Calculated properties

α-cristobalite SiO₂(101) at a hydroxyl coverage of 4.9 nm⁻² (one OH per silanol Si), reaction O-SiCl3* + OH → O-SiCl2(OH)* + Cl (ligand's substitution by a radical; following O-H* + SiCl4 → O-SiCl3* + HCl; the grafted Si is bonded to one O of the surface), 1.63 nm² surface cell by transition-state theory on HSE06-D3(BJ)//r²SCAN+rVV10 with a ωB97M-V cluster correction (remark: not checked against measurements; a barrierless path may exist; a lower path may exist) => lg(r/s⁻¹) per vacant site for reaction from the gas phase at 100 °C and 1 Torr 1.4, lg(r/s⁻¹) per vacant site for reaction from the gas phase at 200 °C and 1 Torr 1.7, lg(r/s⁻¹) per vacant site for reaction from the gas phase at 300 °C and 1 Torr 1.9, lg(r/s⁻¹) per vacant site for reaction from the gas phase at 400 °C and 1 Torr 2.1